DFT results

## amorphous HfO2 with 6.7 F atoms/nm², surface F atom (bonded to Hf; 1.7 Å below the adsorbate-free surface's top heavy atom) beside intact adsorbed CO2, coverage 0.84 per nm²
r²SCAN+rVV10 results
remark: one small patch, and a learned potential made the glass; the surface is metastable, as it has a lower form; a bond of the surface opens
interatomic distance between bonded F and Hf atoms: 1.96 Å